Computed values

Task: estimate the DFT-LDA result for K4Na4SiGe3As8 in #5.
Answer: electron band mass 0.13 m₀

Q: What does DFT (PBE) give for BaCa2F6 in #71?
A: The electron band mass is 0.53 m₀.

Q: What does rVV10 give for a sheet of 2H-MoTe2 in P63/mmc (3 layers)?
A: The electron band mass is 0.56 m₀.

Task: estimate the vdW-DF-cx result for a 2D sheet of ZrNCl in #166 (1-layer slab).
Answer: electron band mass 0.58 m₀